Simulation summary

With HSE06-D3(BJ)//r²SCAN+rVV10, we obtain for the reaction PH3(g) + H* → PH2* + H2(g) (exchange with a surface group; the two bonds swap partners) at a surface Si atom on Si(111):H (1.15 nm² cell) (remark: not checked against measurements) an activation barrier (from the adsorbed state) of 2.08 eV, a transition-state energy (relative to the separated reactants) of 1.89 eV, a reverse barrier (from the adsorbed products) of 2.33 eV and an overall barrier (largest rise from any state to a later one, desorption included) of 2.08 eV. Calculations on the etch step F2(g) → F (on 1 O and 1 Ti) + F (on 1 Ti) (F2 breaking its F-F bond) on bare tetragonal SrTiO3(001), TiO2-ended (1.21 nm² cell) with r²SCAN+rVV10 (remark: not checked against measurements; no saddle was found) yield an activation barrier (from the start of the path) of 0.00 eV. With rev-vdW-DF2//r²SCAN+rVV10, we obtain for the reaction Cl* + BuSH → SBu* + HCl (BuSH = butanethiol) on β-Si3N4(0001) terminated with 6.0 Cl/nm² and 6.0 NH/nm² (1.50 nm² cell) (remark: r2SCAN+rVV10 missed its lab check on barriers) an activation barrier (from the adsorbed state) of 1.79 eV and a transition-state energy (relative to the separated reactants) of 1.44 eV. With RPBE//r²SCAN+rVV10, we obtain for the reaction GeH4(g) → GeH3* + H* (dissociative adsorption) at the two atoms of one dimer (bare Ge and bare Ge) on clean Ge(001)-2×1 at an in-plane strain of −1.5% (2.48 nm² cell) (remark: r2SCAN+rVV10 missed its lab check on barriers) an activation barrier (from the adsorbed state) of 0.60 eV, a transition-state energy (relative to the separated reactants) of 0.79 eV, a reverse barrier of 1.72 eV and an overall barrier (largest rise from any state to a later one) of 0.79 eV. Calculations on the etch step *WO + *F → WOF(g) (the W is an adatom, and takes F from the terrace) on F-covered W(110) (0.9 F atoms per nm² on the terrace) (1.13 nm² cell) with RPBE//r²SCAN+rVV10 (remark: not checked against measurements) yield an activation barrier of 0.94 eV and a reverse barrier (from the adsorbed products) of 2.21 eV. With HSE06-D3(BJ)//r²SCAN+rVV10, we obtain for the etch step (*O)2(*S)SiF + CH3F(g) → (*O)2SiF2 + *S(CH3) (CH3F breaking the Si-S back bond; S in place of one of the site's O neighbours) on hydroxylated (101) face of α-cristobalite (SiO2) bearing 4.9 Q³ silanols per nm² (1.63 nm² cell) (remark: r2SCAN+rVV10 missed its lab check on barriers) an activation barrier (from the adsorbed state) of 1.98 eV and a transition-state energy (relative to the separated reactants) of 1.61 eV. With HSE06-D3(BJ)//r²SCAN+rVV10, we obtain for the reaction O-H* + hexyne → O-(hexyne·H)* (hexyne = 3-hexyne) on amorphous TiO2 with 4.1 OH per nm² (1.46 nm² cell) (remark: r2SCAN+rVV10 missed its lab check on barriers; one patch of a glass that a learned potential made; the saddle may be that of another motion) an activation barrier (from the adsorbed state) of 1.17 eV and a transition-state energy (relative to the separated reactants) of 0.09 eV. Calculations on the reaction Et2S → C2H5S* + C2H5* (Et2S = diethyl sulfide) on clean Cu(111) (0.88 nm² cell) with rev-vdW-DF2//r²SCAN+rVV10 (remark: r2SCAN+rVV10 missed its lab check on barriers; a structure isn't fully relaxed) yield an activation barrier (from the adsorbed state) of 1.43 eV and a transition-state energy (relative to the separated reactants) of 0.47 eV. With HSE06-D3(BJ)//r²SCAN+rVV10, we obtain for the reaction O-H* + MoO2Cl2 → O-MoO2Cl* + HCl (first ligand exchange) on Si0.5Ge0.5(100), with OH on each dimer's Si and H on its Ge, on alternate sides of the row (1.22 nm² cell) (remark: r2SCAN+rVV10 missed its lab check on barriers; one random arrangement of the alloy) an activation barrier (from the adsorbed state) of 0.68 eV, a transition-state energy (relative to the separated reactants) of -0.32 eV, a reverse barrier (from the adsorbed products) of 0.73 eV and an overall barrier (largest rise from any state to a later one, desorption included) of 0.68 eV. Calculations on the reaction C2H5* → H* + C2H4(g) (β-hydride elimination; the group's β H atom goes to a surface As atom that is bonded to its site) at two bonded surface atoms (Ga-C2H5 and bare As) on otherwise bare GaAs(110) (1.35 nm² cell) with HSE06-D3(BJ)//r²SCAN+rVV10 (remark: not checked against measurements) yield an activation barrier of 1.52 eV, a reverse barrier (from the adsorbed products) of 0.49 eV and an overall barrier (largest rise from any state to a later one, desorption included) of 1.60 eV. With optB88-vdW//r²SCAN+rVV10, we obtain for the reaction O-H* + SiPh(OMe)3 → O-SiPh(OMe)2* + MeOH (SiPh(OMe)3 = trimethoxy(phenyl)silane) on OH-terminated amorphous HfO2 (6.7 OH nm⁻²) (1.19 nm² cell) (remark: r2SCAN+rVV10 missed its lab check on barriers; includes a surface proton's move; one patch of a glass that a learned potential made; the saddle covers only part of the step) an activation barrier (from the adsorbed state) of 0.68 eV. With r²SCAN+rVV10, we obtain for the reaction BuPO3H2 → C4H10O3P* + H* (by C-H scission; BuPO3H2 = butylphosphonic acid) on clean Pt(111) (1.07 nm² cell) (remark: this method missed its lab check on barriers; its electronic state is in doubt) an activation barrier (from the adsorbed state) of 0.88 eV and a transition-state energy (relative to the separated reactants) of -0.76 eV. With RPBE//r²SCAN+rVV10, we obtain for the reaction Al (adatom) + As (top layer) → Al (top layer) + As (adatom) (an adatom's exchange into the top layer) on clean As-terminated Si(001)-(2×1) (2.36 nm² cell) (remark: not checked against measurements; a lower path may exist) an activation barrier of 1.22 eV and a reverse barrier of 0.89 eV. Calculations on the reaction aniline → NHPh* + H* (by N-H scission, on the surface's metal atoms) on Mo(110), with half a layer of O in threefold hollows (2×1) (1.12 nm² cell) with optB88-vdW//r²SCAN+rVV10 (remark: r2SCAN+rVV10 missed its lab check on barriers) yield an activation barrier (from the adsorbed state) of 1.20 eV and a transition-state energy (relative to the separated reactants) of -0.15 eV. With RPBE//r²SCAN+rVV10, we obtain for the reaction Hf(NMe2)4 → Hf(NMe2)3* + NMe2* (dissociative adsorption) on bare β-Ga2O3(010) (1.37 nm² cell) (remark: r2SCAN+rVV10 missed its lab check on barriers; a lower path may exist; the saddle may be that of another motion) an activation barrier (from the adsorbed state) of 0.10 eV, a transition-state energy (relative to the separated reactants) of -1.15 eV and a reverse barrier of 1.89 eV. Calculations on the reaction H* + H* → H2(g) (recombinative desorption) at the two atoms of one dimer (Ge-H and Ge-H) on H-covered Si0.75Ge0.25(001)-2×1, strained to the lattice of Si (−1.0%) (2.36 nm² cell) with r²SCAN+rVV10 (remark: this method missed its lab check on barriers; one random arrangement of the alloy) yield an activation barrier of 2.27 eV and a reverse barrier (from the adsorbed products) of 0.83 eV.